Within HSE06 on r2SCAN geometries, an In atom (neighbours O at 2.16, 2.17, 2.18, 2.20 and 2.31 Å; nearest metal Ga at 2.97 Å; 2.13 Å from the defect) at an O vacancy (charge +1; the missing O was bonded to 1 In, 1 Ga and 2 Zn; nearest metals Ga at 1.6 Å, In at 2.1 Å, Zn at 2.2 Å, Zn at 2.9 Å and Zn at 2.9 Å) in amorphous In-Ga-Zn oxide (In:Ga:Zn = 5:1:6) (remark: not checked against measurements; a learned potential made the glass; it may ionize in a larger cell; this method's Ga and In couplings were 30 to 70% too small in two measured radicals; the isotropic part lacks core polarization; this form is never the stable one in HSE06) is found to have an isotropic ¹¹⁵In hyperfine coupling of 1481 MHz, a principal ¹¹⁵In hyperfine value (smallest in size) of 1423 MHz, a principal ¹¹⁵In hyperfine value (middle in size) of 1423 MHz and a principal ¹¹⁵In hyperfine value (largest in size) of 1597 MHz.

Within LAK on r2SCAN geometries, an O atom (neighbours Ga at 1.88 Å (which has 5 O), Ga at 1.91 Å (4 O), Ga at 1.94 Å (5 O); 2.38 Å from the defect) at interstitial H (charge 0; as unbonded H; nearest metals Ga at 2.6 Å, Ga at 2.9 Å, Ga at 2.9 Å, Ga at 2.9 Å and Ga at 3.0 Å) in glassy Ga2O3 (remark: a learned potential made the glass; the structure isn't a minimum in HSE06; this form is never the stable one in HSE06) is found to have an isotropic ¹⁷O hyperfine coupling of -28.6 MHz, a principal ¹⁷O hyperfine value (smallest in size) of -17.8 MHz, a principal ¹⁷O hyperfine value (middle in size) of -18.0 MHz and a principal ¹⁷O hyperfine value (largest in size) of -49.8 MHz.

dissociative ionization of gaseous BH(NH2)2 into B(NH2)2 + H⁺ + 2 e⁻ by electron impact was studied in PBE0-D3(BJ)//ωB97X-D3(BJ) (remark: not checked against measurements), where its thermochemical threshold energy at 0 K equals 18.00 eV.

gaseous P(NMe2)2 (name: bis(dimethylamido)phosphorus) was studied in ωB97X-D3(BJ), where its P-N distance (center to ligand) equals 1.698 Å and its N-P-N angle equals 100 degrees.

The reaction H2(g) + CH3* → H* + CH4(g) (exchange with a surface group; the molecule's H atom bonds to the surface group's C atom, and the rest of the molecule stays on the surface) at a surface Ga atom on H-passivated GaN(0001), except at the reaction site (H on three top atoms in four, a neighbouring Ga bears H, 1.05 nm² cell) was studied in transition-state theory on RPBE//r2SCAN+rVV10 (remark: not checked against measurements), where its log10 of the rate of crossing the barrier in s⁻¹ (from the gas at 1 Torr, per free site, 700 °C) equals -2.6, its log10 of the rate of crossing the barrier in s⁻¹ (from the gas at 1 Torr, per free site, 900 °C) equals -1.7 and its log10 of the rate of crossing the barrier in s⁻¹ (from the gas at 1 Torr, per free site, 1100 °C) equals -1.0.

a single gas-phase pair of neutral Ar and Cr atoms (lowest electronic state found, relative to the separate atoms) was studied in scalar-relativistic MP2 (remark: not checked against measurements), where its interaction energy (2 Å apart) equals 1.755 eV, its interaction energy (2.2 Å apart) equals 0.868 eV, its interaction energy (2.4 Å apart) equals 0.465 eV, its interaction energy (2.6 Å apart) equals 0.268 eV, its interaction energy (2.8 Å apart) equals 0.159 eV and its interaction energy (3 Å apart) equals 0.092 eV.

Within CCSD(T)//ωB97X-D3(BJ), the gas-phase dissociative ionization e⁻ + AlCl2(NMe2) → AlCl(NMe2)⁺ + Cl + 2 e⁻ (remark: not checked against measurements) is found to have a thermochemical threshold energy at 0 K of 12.21 eV.

a single F-for-O substitution in an amorphous oxide with cation composition In:Ga:Zn = 2:1:1 (charge -1, as a fluoride ion, with two electrons trapped near it, with F bonded to Zn at 2.09 Å, In at 2.23 Å, Zn at 2.25 Å, In at 2.58 Å) was studied in r²SCAN (remark: a learned potential made the glass; in a larger cell the conduction band may take its electrons), where its highest harmonic wavenumber of the defect's atoms, with the host held equals 313 cm-1 and its Bader charge of that F equals -0.82 e.

Cu interstitial in a-W64B20N16 (relaxed from the largest voids, mean over sites) was studied in r²SCAN (remark: this method missed its lab check; a learned potential made the glass; single hops understate the barrier to diffusion), where its barrier of the easiest single hop equals 1.68 eV and its solution energy at the easiest hop's saddle (against bulk Cu) equals 2.57 eV.

Within ωB97M-V//PBE0-D3(BJ), the gas-phase reaction GeHI3 → GeI3 + H is found to have a bond dissociation enthalpy at 298 K of 291.7 kJ/mol, a Gibbs energy of reaction at 298 K and 1 bar of 256 kJ/mol, a Gibbs energy of reaction at 500 K and 1 bar of 231 kJ/mol and a Gibbs energy of reaction at 700 K and 1 bar of 206 kJ/mol.

Within GGA-PBEsol, polar orthorhombic ZrO2 whose cation sites are 6.25% Gd and 6.25% Sc, with 3.12% of the O sites vacant to compensate (stress-free, one quasi-random Zr28Gd2Sc2O62 cell, uniform polarization reversal with oxygen crossing the cation planes, through Pbcm) (remark: not checked against measurements; a more distorted form of the stress-free polar phase is lower) is found to have a switching barrier of 137.1 meV per formula unit, an energy of the reversed state relative to the start, with the dopants left in place of -2.4 meV per formula unit and a spontaneous polarization (half the charge switched along c) of 69.8 μC/cm².

Within RPBE//rev-vdW-DF2, Ta(CO)2 on Al-terminated Al3Ta(110) (remark: the same calculation in rev-vdW-DF2 missed its lab check) is found to have a formation energy (against Ta(s), CH4(g), H2O(g) and H2(g)) of 4.04 eV.

Pt2Si (I4/mmm, tetragonal) (in tension along [110], other stresses relaxed) was studied in GGA-PBEsol (remark: not checked against measurements), where its engineering tensile strain at the peak stress equals 2.1 %.

Within transition-state theory on HSE06-D3(BJ)//r2SCAN+rVV10, tetrakis(dimethylamido)hafnium adsorbed on a full inhibitor layer of acetic acid (bound by AcOH + OH* → C2H3O2* + H2O; 3.4 per nm²), less one molecule per cell, on amorphous WO3 with 4.1 OH per nm² (a model of tungsten's native oxide) (1.46 nm² cell) (remark: not checked against measurements; one patch of a glass that a learned potential made; with estimated vibrations) is found to have a Arrhenius activation energy of molecular desorption (250 °C) of 1.36 eV, a log10 of the rate constant of molecular desorption in s⁻¹ (150 °C) of 6.3, a log10 of the rate constant of molecular desorption in s⁻¹ (250 °C) of 9.4 and a log10 of the rate constant of molecular desorption in s⁻¹ (350 °C) of 11.4.

C on Zn's site in wurtzite ZnO (P63mc) (charge +2, C relaxed off the site, no free-carrier scattering, 1e20 defects/cm³, averaged over directions) was studied in HSE06 (partly with r2SCAN force constants) + T-matrix and Boltzmann transport (remark: the same calculation in r2SCAN missed its lab check on dopants that give free carriers; the defect's scattering is probably a little low; rough, as an atom is too loosely held to be harmonic), where its lattice thermal conductivity at 200 K equals 21.5 W/(m K), its lattice thermal conductivity at 400 K equals 13.8 W/(m K) and its lattice thermal conductivity at 600 K equals 10.3 W/(m K).

Within r2SCAN+rVV10, single Mo atom on S-deficient freestanding monolayer 1T-SnS2, one S atom removed from the top surface (at its deepest site) is found to have a height above the sheet's mid-plane of -1.23 Å, a Bader charge of Mo of 1.10 e, a Hirshfeld moment of Mo of 0.00 μB, a net spin moment of 0 μB, a shortest Mo-S distance of 2.24 Å and a shortest Mo-Sn distance of 2.75 Å.

The reaction O-H* + SiMe3Cl → O-SiMe3* + HCl (SiMe3Cl = chlorotrimethylsilane) on amorphous HfO2 with 6.7 OH per nm² (1.19 nm² cell) was studied in r2SCAN+rVV10 (remark: one patch of a glass that a learned potential made), where its Bader charge of the reacting O atom at the transition state equals -1.34 e, its Bader charge of the reacting H atom at the transition state equals 0.59 e, its Bader charge of the reacting Si atom at the transition state equals 2.93 e and its Bader charge of the reacting Cl atom at the transition state equals -0.77 e.

Trimethylindium adsorbed on a full inhibitor layer of (dimethylamino)trimethylsilane (bound by SiMe3(NMe2) + H* → SiC3H9* + C2H7N; 2.8 per nm²), less one molecule per cell, on amorphous SiO2 with 4.1 OH per nm² (1.45 nm² cell) was studied in transition-state theory on HSE06-D3(BJ)//r2SCAN+rVV10 (remark: not checked against measurements; one patch of a glass that a learned potential made; the slab has a lower form; with estimated vibrations), where its Arrhenius activation energy of molecular desorption (250 °C) equals 0.69 eV, its log10 of the rate constant of molecular desorption in s⁻¹ (150 °C) equals 10.9 and its log10 of the rate constant of molecular desorption in s⁻¹ (250 °C) equals 12.5.

Within r2SCAN+rVV10, wurtzite Al0.67Sc0.33N doped with Hf (12.5% of cation sites), charge-compensated by cation vacancies (4.17% of cation sites) (stress-free, one quasi-random Al24Sc16Hf6N48 cell, single domain) (remark: not checked against measurements) is found to have an elastic constant C11 of 273 GPa, an elastic constant C12 of 161 GPa, an elastic constant C13 of 133 GPa, an elastic constant C33 of 169 GPa and an elastic constant C44 of 112 GPa.

Within PBE0-D3(BJ), the gas-phase reaction Al(CH2CHCH2)(N(CH3)2)2 → Al(CH2CHCH)(N(CH3)2) + HN(CH3)2 (remark: not checked against measurements) is found to have a reaction enthalpy at 298 K of 163.9 kJ/mol and a reaction entropy at 298 K and 1 bar of 154 J/(mol K).

An O atom (neighbours Zn at 1.99 Å (which has 4 O), Zn at 2.01 Å (5 O), In at 2.08 Å (6 O), Zn at 2.10 Å (5 O); H at 2.04 Å; 2.04 Å from the defect) at interstitial H (charge 0; as H on metal; nearest metals Zn at 1.7 Å, Zn at 1.9 Å, Zn at 2.7 Å, In at 3.0 Å and Zn at 3.1 Å) in amorphous indium gallium zinc oxide with an atomic ratio of In:Ga:Zn = 3:1:2 was studied in r²SCAN (remark: a learned potential made the glass; the structure isn't a minimum in HSE06; this form is never the stable one in HSE06), where its net s spin on the atom (in its PAW sphere) equals 0.009 electrons and its net p spin on the atom (in its PAW sphere) equals 0.100 electrons.

The reaction BuSH → SBu* + H* (by S-H scission; BuSH = butanethiol) on amorphous InGaZnO4 with 6.9 OH per nm² (1.16 nm² cell) was studied in HSE06-D3(BJ)//r2SCAN+rVV10 (remark: not checked against measurements; one patch of a glass that a learned potential made; the slab has a lower form), where its reaction energy (from the separated reactants to the adsorbed products) equals -1.81 eV.

Within GGA-PBEsol, a single Hf vacancy at the Hf-terminated Hf2Si(110) surface (CuAl2 type) (top atoms shifted to the lowest form found in the cut's own cell) (remark: not checked against measurements; this form of the face wouldn't be stable in equilibrium) is found to have an effective formation energy (against the bulk, stoichiometric crystal at 300 °C) of 0.69 eV.

Within RPBE on r2SCAN geometries, the Hf monovacancy at an I₂-type intrinsic stacking fault on the (0001) plane of Hf (P63/mmc, hexagonal) (remark: not checked against measurements; the reference site may not be converged) is found to have a segregation energy (on the site nearest the fault plane, negative if bound) of -0.008 eV and a segregation energy (on the lowest site near the fault, negative if bound) of -0.015 eV.

Pt(MeCp)Me3 adsorbed on bare NiSi(010), in the setting Pnma, whose b is the shortest axis (coverage 0.89 per nm², intact) was studied in rev-vdW-DF2 (remark: may include a relaxation of the slab itself; partly dissociated, with a bond stretched by over 18%; the thin slab distorts; the surface is metastable, as it has a lower form; at best metastable, as a reacted form is lower in r2SCAN+rVV10), where its shortest bond from adsorbate Pt to surface Si equals 2.49 Å.

Within PBEsol + defect scattering theory, Al3Zr (Pm-3m) (remark: not checked against measurements) is found to have a residual resistivity per at.% of excess Al (dilute limit, with Zr vacancy as the compensating defect) of 13.2 μΩ cm.

Cr on Ti's site in rutile TiO2 (P42/mnm) was studied in r²SCAN, where its local moment on the Cr atom (charge -1, in its PAW sphere) equals 2.56 μB.

H2 adsorbed on amorphous Al2O3 with 7.2 OH nm⁻² after the reaction O-H* + MoOCl4 → O-MoOCl3* + HCl (1.11 nm² cell, gas at 10 Pa) was studied in transition-state theory on optB88-vdW//r2SCAN+rVV10 (remark: not checked against measurements; one patch of a glass that a learned potential made; the slab has a lower form), where its log10 of the equilibrium fractional coverage by the intact molecule, ignoring reactions (250 °C) equals -8.1.

Within ωB97M-V//ωB97X-D3(BJ), gaseous RuBr3 (name: ruthenium tribromide) is found to have a change in the anion's energy on relaxing from the neutral's geometry of -0.69 eV.

Within HSE06 (relaxed in HSE06), F on O's site in amorphous In-Ga-Zn oxide (In:Ga:Zn = 4:1:1) (mean over sites) (remark: a learned potential made the glass; not checked against measurements; some sites trap no further electrons; some of its traps are shallow in r2SCAN, and may ionise in a larger cell) is found to have a transition level below conduction band (+1/-1) of -1.16 eV.

Within scalar-relativistic ωB97M-V, a single gas-phase pair of neutral Cs and Hf atoms (lowest electronic state found, relative to the separate atoms) (remark: not checked against measurements) is found to have an interaction energy (0.4 Å apart) of 8451.5 eV, an interaction energy (0.45 Å apart) of 5828.2 eV, an interaction energy (0.5 Å apart) of 4155.6 eV, an interaction energy (0.6 Å apart) of 2270.9 eV, an interaction energy (0.7 Å apart) of 1299.6 eV and an interaction energy (0.8 Å apart) of 772.2 eV.

the reaction Mo((CH3)3CN)(NH)* → Mo((CH3)3CN)* + NH* on Mo/N-terminated β-Mo2N(001) was studied in harmonic transition-state theory on rev-vdW-DF2 (remark: this method missed its lab check on barriers; the program warned about an electronic state), where its log10 of the forward rate constant in s⁻¹ (200 °C) equals -3.3, its log10 of the forward rate constant in s⁻¹ (300 °C) equals -0.4, its log10 of the forward rate constant in s⁻¹ (400 °C) equals 1.5 and its log10 of the backward rate constant in s⁻¹ (300 °C, per site at unit coverages) equals 7.0.